We ran harmonic transition-state theory on r2SCAN+rVV10//rev-vdW-DF2 on the reaction IrCl3* + B* → IrCl2* + BCl* on Ir(111) precovered with 21.3 B per nm² (1.03 nm² cell) (remark: the same calculation in rev-vdW-DF2 missed its lab check on clean surfaces' barriers; the surface itself rearranges; it may split as it lands; the saddle has no imaginary mode on a rigid slab; the layer rearranges into a higher form than its reference, and a lower one may exist; the search may have missed a lower arrangement of the layer; the barrier may be too low, as DFT didn't follow the whole path; may be too fast, as any rise to the separated fragments isn't counted) and found that its log₁₀(k1/s⁻¹), forward step, per site with θ = 1 for each adsorbed reactant, T = 200 °C is 7.7, its log₁₀(k1/s⁻¹), forward step, per site with θ = 1 for each adsorbed reactant, T = 300 °C is 8.7 and its log₁₀(k1/s⁻¹), forward step, per site with θ = 1 for each adsorbed reactant, T = 400 °C is 9.4. We ran r2SCAN+rVV10 on the band of the O-H stretch of hydrogen-bonded OH bonded to two Al (the higher in wavenumber of 2 such; one mode per cell) at the reacting site after the step O-H* + (O)2MoF4* → (O)3MoF3* + HF (earlier: MoF6 binds at O-H and loses F as HF, then the grafted group loses F as HF to another O-H) on hydroxylated α-Al2O3(0001) (15.3 bridging OH/nm²) (lateral cell size 1.4 nm²) (remark: not checked against measurements; the product may have lower forms) and found that its IR intensity per cell from the dynamic dipole normal to the surface is 1.1 km/mol. When a C atom (bonded to H and 2 C, and to W of the surface; C-C 1.50 to 1.52 Å, C-surface W 2.24 Å; one of 2 alike) of intact adsorbed RuCp2 on adsorbate-free W(110) (0.88 nm⁻² coverage) is calculated with r2SCAN+rVV10 (remark: partly dissociated, with a bond stretched by over 18%), the r(C-H) is 1.09 Å and the Δz above the uppermost heavy atom of the adsorbate-free surface is 2.1 Å. We ran r2SCAN on an O atom (bonded to 3 Ga at 1.84 to 1.93 Å) in a-Ga2O3 (pristine, quenched model 6) (remark: such values missed their lab check; a learned potential made the glass) and found that its C_Q(¹⁷O) is 5.36 MHz and its electric field gradient asymmetry parameter is 0.39. When the reaction MoOCl4* → MoCl4* + O* on Mo(110) precovered with 5.3 NH per nm² (1.12 nm² cell) is calculated with optB88-vdW//rev-vdW-DF2 (remark: the same calculation in rev-vdW-DF2 missed its lab check on clean surfaces' barriers; the layer rearranges into a higher form than its reference, and a lower one may exist; any barrier to entering the layer is left out), the energy of the activated complex relative to the reactant in the gas phase is -5.47 eV. When trigonal Al3Ni2 [P-3m1] (D513, (10-11) plane sheared toward [-12-10], other stresses relaxed) is calculated with RPBE (remark: the same calculation in r2SCAN missed its lab check; the indices depend on the axes' setting, which may be turned 180° about c from the usual one), the ideal shear strength (first maximum of the true stress) is 14.2 GPa. When Ti replacing Mg in rock-salt MgO (charge +1, spin 1/2, about D4h symmetry, nucleus: O with 1 Ti at 2.09 Å and 5 Mg at 2.12 to 2.14 Å, 2.09 Å from the atom with the most spin, mean of 4 alike) is calculated with HSE06, the smallest-magnitude principal value of the ¹⁷O hyperfine tensor is 4.65 MHz, the principal component of A(¹⁷O) with the second-largest magnitude is 5.21 MHz, the oxygen-17 hyperfine interaction tensor eigenvalue farthest from zero is -7.13 MHz and the core correction A1c to the ¹⁷O Fermi-contact hyperfine coupling is 1.92 MHz. We ran HSE06 on Tc replacing In in c-In2O3 (charge +3, spin 1/2, on the In site with 6 O at a mean 2.19 Å, about C2 symmetry, nucleus: In with 6 O at 2.10 to 2.39 Å, 3.92 Å from the atom with the most spin, mean of 2 alike) and found that its spin-up minus spin-down electron count in the atom's Voronoi cell is 0.001 electrons. When cubic zinc-blende AlN with 4.17% of the cations substituted by Li and 8.33% by Si (stress-free, Al42Si4Li2N48 SQS supercell, one configuration) is calculated with HSE06 on r2SCAN+rVV10 geometries (remark: not checked against measurements), the valence-band-edge shift from the wurtzite phase, referenced to the anions is 0.18 eV and the conduction band minimum relative to that of the wurtzite phase, anion-aligned is -1.41 eV. We ran TASK on r2SCAN+rVV10 geometries on a ferroelectric o-phase (Pca21) Hf0.5Zr0.5O2 (001) layer between two grounded Mo (110) contacts (8 cation planes thick, ordered alloy, bcc Mo strained to fit the film, abrupt single-domain model, polarization counted from cubic fluorite, with W in place of all the outermost cations and 1 O added for each outermost cation at its top interface, polarized away from the top interface) (remark: not checked against measurements; the film became distorted at an interface) and found that its n-type Schottky barrier shift at the top interface with respect to the stoichiometric case is 0.98 eV. When a Ge dangling bond (backed by two Ge and one Si) near the interface of SiO2 on relaxed Si0.25Ge0.75(001) (0.5 Å into the Si0.25Ge0.75 from interface 2, total charge 0, reaction: Ge• + HF → Ge-F + H) is calculated with LC-ωPBE (remark: one path at one site in one model; not checked against measurements), the reaction energy is 1.31 eV. When Al(N(CH3)2)3 adsorbed on Al-terminated RuAl(100) precovered with 1.9 (EtCp) per nm² (simulation cell of 1.61 nm² in the surface plane) is calculated with optB88-vdW//rev-vdW-DF2 (remark: the layer has a lower arrangement that the search missed; the search may have missed a lower arrangement of the layer; a rough estimate, and no saddle), the energy barrier for the molecule to penetrate the adlayer, relative to the gas phase is 0.12 eV. When the aqueous reaction H2O + [SiF3(OAl(OH)3)]⁻ → SiF3(OH) + [Al(OH)4]⁻ (solutes in molecular (undissociated) form, 1 M in pure water, implicit solvation only) is calculated with ωB97M-V/C-PCM//B3LYP-D4 (remark: checked against only a few measurements), the ΔrG(25 °C) is 47.9 kJ mol⁻¹. When substitutionally O-doped InAlP2 (P-4m2, 1.56% of P sites, 3.4×10²⁰ cm⁻³) (ordered alloy, periodically repeated neutral dopants, lattice constants fixed at the undoped r2SCAN values, no SOC) is calculated with r2SCAN (remark: not checked against measurements), the net magnetisation per impurity atom is 1 μB, the μ(O) is 0.08 μB and the magnetic moment on the atoms neighboring O is 0.25 μB. When an O atom (neighbours Zn at 1.93 Å (which has 4 O), Zn at 1.97 Å (4 O), Zn at 2.02 Å (4 O), Zn at 2.05 Å (4 O)) in non-crystalline Ga-Zn oxide of metal composition Ga:Zn = 1:5 (no defects, quench #2, broadening = 1 eV, energy calibrated to expt. ZnO peak) is calculated with LAK with a full core hole on r2SCAN geometries (remark: such values missed their lab check; a learned potential made the glass), the leading-edge position of the O K-edge XAS at σ_abs = 0.25 Mb is 532.22 eV, the intensity-weighted mean energy of the O K-edge absorption (528–548 eV) is 538.26 eV, the X-ray absorption peak energy Ep (O K edge, 1st of 2 peaks) is 535.0 eV and the energy position of oxygen K-edge XANES peak 2 of 2 is 544.1 eV. When a dangling bond on a Si atom bonded to three N, with S added, near the interface of SiO2 on Si3N4 (6.8 Å from interface 1 on the amorphous Si3N4 side) is calculated with HSE06 (remark: one site in one model; the passivant also bonds to other atoms; its rebonding leaves an atom further out short of a bond; this method missed its lab check), the isotropic 33S hyperfine splitting constant of the atom bearing the most spin density, in the +2 charge state is 14.4 MHz. We ran rev-vdW-DF2 on the band of the O-H stretch of OH bonded to Hf and Si (one mode per cell) at the reacting site after the step Hf-O-H* + Hf(NMe2)4 → Hf-O-Hf(NMe2)3* + HNMe2 (earlier: HfCl4 binds at O-H and loses Cl as HCl, then H2O replaces the grafted group's Cl with OH, releasing HCl (three times)) on Q³ α-cristobalite SiO2(101) surface (4.9 SiOH nm⁻²) (lateral cell size 1.6 nm²) (remark: not checked against measurements; the product may have lower forms) and found that its IR intensity per cell from the dynamic dipole normal to the surface is 13 km/mol. When a single Mg adatom at a B step (with a triangular microfacet) of Zn(0001) is calculated with RPBE (remark: the same calculation in r2SCAN+rVV10 missed its lab check on metal adatoms), the step-foot adsorption energy, E_ads = E(slab+atom) − E(slab) − E(atom) is -1.071 eV. When C diffusion along the coherent interface of Rh(111) with Ru(0001) (matched at 1:1 surface cells, rotated by 0°, Ru strained by -0.6% and -0.6%) is calculated with r2SCAN (remark: this method missed its lab check; an idealized interface), the activation enthalpy of diffusion in the [-101] direction, including any defect formation enthalpy is 1.55 eV, the activation enthalpy of diffusion in the [1-21] direction, including any defect formation enthalpy is 1.55 eV, the activation energy in the easiest direction minus the bulk value is -0.06 eV and the lowest grain-boundary diffusion activation energy relative to bulk, including the segregation energy is -0.13 eV. We ran ωB97M-V//ωB97X-D3(BJ) on gaseous Nb(O)HEt2 (name: diethylhydridooxoniobium) and found that its C 2p AO contribution to the ionized MO (vertical ionization) is 71 %, its H 1s AO contribution to the ionized MO (vertical ionization) is 12 %, its Nb 4d AO contribution to the ionized MO (vertical ionization) is 6 %, its O 2p AO contribution to the ionized MO (vertical ionization) is 4 % and its root-mean-square orbital radius r_rms of the electron removed by vertical ionization is 2.0 Å. We ran RPBE//rev-vdW-DF2 on the reaction cyclo[CCH2CHCHCH]* → cyclo[CCHCHCHCH]* + H* on Hf/N-terminated HfN(100) and found that its activation energy (Ea) relative to the adsorbed reactant state is 0.60 eV. When the reaction AsH3(g) + CH3* → AsH2* + CH4(g) (exchange with a surface group; the molecule's H atom bonds to the surface group's C atom, and the rest of the molecule stays on the surface) at a surface In atom on otherwise clean InP(111)A with the 2×2 reconstruction (H* on an P next to the site, 1.80 nm² cell) is calculated with r2SCAN+rVV10, the Bader charge of the reacting In atom at the transition state is 1.03 e, the Bader charge of the reacting C atom at the transition state is -0.40 e, the Bader charge of the reacting As atom at the transition state is 0.29 e and the Bader charge of the reacting H atom at the transition state is 0.14 e. We ran HSE06 on interstitial Pt in zinc-blende GaAs [F-43m] (charge +1, spin 1/2, about C1 symmetry, nucleus: Pt with 3 As at 2.36 to 2.62 Å and 3 Ga at 2.43 to 2.73 Å, part of the defect, 2.36 Å from the atom with the most spin) (remark: transition-metal guests' couplings missed their lab check; the orbital term is left out, and may be large) and found that its axial hyperfine parameter b for platinum-195 (defined by A∥ = a + 2b) is -72.5 MHz. We ran r2SCAN on r2SCAN+rVV10 geometries on a surface Hf atom (bonded to 5 F and O, and to N of the adsorbate; 0.7 Å below the adsorbate-free surface's top heavy atom) beside intact adsorbed ZrCp(NMe2)3 on surface-fluorinated (-111)-oriented monoclinic HfO2 (fluorine areal density 18.3 nm⁻²) (0.76 nm⁻² coverage) (remark: the surface is metastable, as it has a lower form; partly dissociated, with a bond stretched by over 18%; a bond of the surface opens; less sure, as electrons probably drifted into a level that the hole pulls down) and found that its Bader charge on core-ionised Hf, counting the hole's positive charge is 2.81 e. We ran r2SCAN on Bi replacing Y in cubic Y2O3 [Ia-3] (6-coordinate Y site, mean Y–O bond length 2.28 Å, spin-only moments 1 μB (charge -1) and 0 μB (charge -2), charge -2 in a higher-lying local minimum) (remark: one charge is never the lowest (negative U)) and found that its configuration coordinate displacement ΔQ for the -1/-2 transition is 6.53 amu^½ Å and its maximum atomic displacement between charge states -1 and -2 is 0.42 Å. When a free-standing 1.14 nm thick (110) film of Cu [Fm-3m] (9 atomic layers, with 5.5 F atoms/nm² adsorbed in an ordered layer on the top face, 300 K, current along [1-10]) is calculated with RPBE on rescaled r2SCAN geometries (remark: not checked against measurements), the ballistic conductance per unit width is 13.2 G₀/nm, the ballistic conductance per unit cross-sectional area is 0.875 ×10¹⁵ S/m², the specific ballistic conductance (G/A) divided by its bulk value is 0.783, the conductivity ratio σ/σ_bulk assuming equal, constant relaxation times is 0.600 and the ballistic conductance ratio G/G_clean (same crystallographic direction) is 0.766. We ran HSE06 ΔSCF on r2SCAN+rVV10 geometries on a Ga atom (in C2H7GaNO; bonded to O and N, and to 2 O of the surface) of the adsorbed product of the step O-Ga(NMe2)2* + H2O → O-Ga(NMe2)(OH)* + HNMe2 (earlier: Ga(NMe2)3 monomer binds at O-H and loses NMe2 as HNMe2) on OH-terminated amorphous InGaZnO4 (6.9 OH nm⁻²) (0.86 nm⁻² coverage) (remark: its lab check passed, but had no case like this; one small patch, and a learned potential made the glass; the surface is metastable, as it has a lower form; the product may have lower forms) and found that its gallium 2p3/2 core-electron binding energy shift (ΔCEBE) from the same level in the substrate is 0.72 eV. We ran PBEsol on HSE06 geometries on Ca replacing Zr adjacent to N replacing O in m-ZrO2 (charge +2, spin 1/2, on the O site with 3 Zr at a mean 2.09 Å, about C1 symmetry, nucleus: Zr with 7 O at 2.04 to 2.32 Å, 3.12 Å from the atom with the most spin) and found that its ⁹¹Zr nuclear quadrupole coupling constant (NQCC) is -36.4 MHz and its spin-up minus spin-down electron count in the atom's Voronoi cell is 0.014 electrons. We ran r2SCAN on a C dangling bond (backed by three Si) with added H near the interface of SiO2 on the polar faces of 4H-SiC (model 4) (0.9 Å into the 4H-SiC from interface 2, the C face, (000-1), of 4H-SiC against SiO2) (remark: one site in one model; a lower structure may be missing; the same calculation in HSE06 missed its lab check) and found that its passivation reaction energy referenced to H2 molecules, with the Fermi level at midgap of 4H-SiC (negative = exothermic) is -1.99 eV. We ran DD-r2SCAN on N replacing O in A-La2O3 (net magnetization 0 μB (q = +1), 1 μB (q = 0), metastable geometry for q = +1) (remark: one charge is never the lowest (negative U); a lower electronic state was found; the carrier changes its orbital on the way; one vibration describes it poorly; the host also self-traps holes; from an extrapolated curve; such barriers missed their lab check, and real ones can be far lower) and found that its classical h⁺ capture barrier (CCD curve crossing, q_initial = 0) is 0.16 eV. We ran RPBE//rev-vdW-DF2 on SiH2Cl2(ads) → SiHCl2(ads) + H(ads) on iPr-amd-precovered (1.3 nm⁻²) Ni/Si-terminated NiSi(111) (1.54 nm² cell, iPr-amd: N,N'-diisopropylacetamidinate) (remark: the saddle is mainly another motion than the bond's breaking) and found that its reverse barrier referenced to the products adsorbed separately is 1.13 eV and its energy of the activated complex relative to the reactant in the gas phase is 0.83 eV. When interstitial H in amorphous In-Si-Zn oxide (In:Si:Zn = 3:1:2) (charge +1, as a hydroxyl whose O is bonded to Zn at 1.95 Å, In at 2.17 Å, Zn at 2.18 Å, with the next O 1.76 Å from H) is calculated with r2SCAN (remark: a learned potential made the glass; this method's wavenumbers just missed their lab check), the calculated harmonic O-H stretch frequency is 3397 cm⁻¹, the bond length d(O-H) is 0.982 Å and the q_Bader(H) is 0.62 e.